First-principles data

compound & space group & case & theory & remark & H–host binding energy for a single guest atom [eV] & ΔV on adding one H atom [Å3] & total magnetic moment of the cell with one extra H atom relative to the pristine cell [Bohr magnetons] \\
\hline
RhIr3Al4 & I4/mmm & hydrogen interstitial & DFT-r2SCAN & - & -1.22 & 4.4 & 0.00 \\
DyCoAl4Si2 & P4/mmm & hydrogen interstitial & DFT-r2SCAN & 4f moments left out & -0.27 & 2.4 & 0.00 \\
Hf3IrGa5 & P-62m & hydrogen interstitial & DFT-r2SCAN & - & -0.73 & 3.4 & 0.00 \\
U2RhGa8 & P4/mmm & interstitial H & DFT-r2SCAN & - & -0.32 & 2.5 & 0.00 \\
Ir6BeSn5B & P-62m & interstitial H & DFT-r2SCAN & - & -0.82 & 6.4 & 0.00 \\
SmThAl6 & P-6m2 & hydrogen interstitial & DFT-r2SCAN & 4f moments left out & -0.25 & 0.9 & 0.00 \\
GdPt2 & Fd-3m & hydrogen interstitial & DFT-r2SCAN & - & -0.34 & 4.3 & 0.25 \\
PrThAl4 & P6/mmm & hydrogen interstitial & DFT-r2SCAN & 4f moments left out & 0.47 & -2.4 & 0.00 \\
ordered Hf0.5Zr0.5Al2 & P63mc & hydrogen interstitial & DFT-r2SCAN & - & -0.41 & 2.5 & 0.00 \\
Re4Al3Si5 & Pmm2 & hydrogen interstitial & DFT-r2SCAN & - & -2.00 & 4.1 & 0.00 \\
DyNi12B6 & R-3m & hydrogen interstitial & DFT-r2SCAN & 4f moments left out & -0.05 & 2.4 & 0.00 \\
Ta3BeB5 & R32 & hydrogen interstitial & DFT-r2SCAN & - & -2.03 & 2.6 & 0.00 \\
ThRh2B2C & I4/mmm & hydrogen interstitial & DFT-r2SCAN & - & -0.84 & 2.8 & 0.00 \\
Pr6Pd13Cd4 & Im-3m & hydrogen interstitial & DFT-r2SCAN & 4f moments left out & 0.29 & 2.2 & 0.00 \\
CaTbAl4 & P-3m1 & hydrogen interstitial & BEEF-vdW & 4f moments left out & -0.20 & 3.5 & 0.00 \\
CaSiO3 & I4/mcm & interstitial H & DFT-r2SCAN & - & -3.44 & 29.9 & 1 \\
Rh3In2Ge5 & I4/mmm & hydrogen interstitial & DFT-r2SCAN & - & -0.62 & 1.9 & 0.00 \\
GdRh2B2C & I4/mmm & hydrogen interstitial & DFT-r2SCAN & - & -0.44 & 2.3 & -13.97 \\
NdIr3B2 & P6/mmm & hydrogen interstitial & DFT-PBEsol & 4f moments left out & -0.46 & 3.0 & 0.00 \\
SrCu5 & Cmcm & hydrogen interstitial & DFT-r2SCAN & - & 0.35 & 1.3 & 0.00 \\
Sc4Pd3 & I4/mmm & hydrogen interstitial & DFT-r2SCAN & - & 1.10 & 1.3 & 0.94 \\
NiGa2 & Fm-3m & hydrogen interstitial & DFT-r2SCAN & - & -0.70 & 2.5 & 0.00 \\
Co2AlGe2 & P-3m1 & interstitial H & BEEF-vdW & - & -0.73 & 2.9 & 0.00 \\
PrYMg4 & P4/nmm & interstitial H & DFT-r2SCAN & 4f moments left out & 0.57 & -0.6 & -0.51 \\
Pr3Pd6Ga2 & Immm & hydrogen interstitial & DFT-r2SCAN & 4f moments left out & 0.18 & 3.6 & 0.00 \\
CaMgPd & Pnma & hydrogen interstitial & DFT-r2SCAN & - & 0.16 & 2.1 & 0.00 \\
OsPtBe2 & Fm-3m & hydrogen interstitial & DFT-r2SCAN & - & -0.43 & 2.9 & 0.00 \\
TbTh2Al6 & P6/mmm & hydrogen interstitial & DFT-r2SCAN & 4f moments left out & 0.41 & -2.1 & 0.00 \\
Pd5As & C2/m & interstitial H & DFT-r2SCAN & - & 0.00 & 4.0 & 0.00 \\
UCoGa5 & P4/mmm & hydrogen interstitial & DFT-r2SCAN & - & -0.37 & 2.7 & 0.00 \\
LaYCu4 & P6/mmm & hydrogen interstitial & DFT-r2SCAN & - & 0.47 & 2.9 & 0.00 \\
Co2AlSi2 & P-3m1 & hydrogen interstitial & DFT-r2SCAN & - & -0.66 & 2.3 & 0.00 \\